First-principles data

According to DFT (PBEsol), MgCd2O3 (P-3m1, trigonal) (under biaxial strain of -0.75% in the (0001) plane) has a ΔE vs. the undeformed cell of 1.103 meV/atom and an average of the two in-plane principal stresses (tension taken as positive) of -1.831 GPa. According to DFT-LDA, FeSi-type CoSi (+2.4% [110] uniaxial strain) has a ΔE vs. the undeformed cell of 5.956 meV/atom and a stress along the uniaxial loading direction (positive for tension) of 7.561 GPa.